{"compound": "Pd grain-boundary diffusion in fcc Rh along the Σ5 (210)[001] symmetric tilt boundary", "method": "DFT (PBEsol)", "remark": "the same calculation in r2SCAN missed its lab check", "segregation energy from its most stable site in bulk Rh (negative if bound) [eV]": -0.40}
{"compound": "Mg diffusion along the Rh(111)/Al-terminated α-Al2O3(0001) coincidence interface", "system": "3:1 supercell match, relative rotation 30°, with the strain (-2.2% and -2.2%) applied to Al2O3", "method": "DFT (r2SCAN)", "remark": "this method missed its lab check; an idealized interface; the cell's two interfaces act on each other across the thin layer", "segregation energy from its most stable site in bulk Rh (negative if bound) [eV]": -0.48}
{"compound": "As diffusion along the coincidence interface of Rh(111) with Ti-terminated TiN(111)", "system": "matched at 16:13 surface cells, rotated by 13.9°, TiN strained by -0.4% and -0.4%", "method": "DFT (PBEsol)", "remark": "the same calculation in r2SCAN missed its lab check; an idealized interface", "segregation energy from its most stable site in bulk Rh (negative if bound) [eV]": -0.20}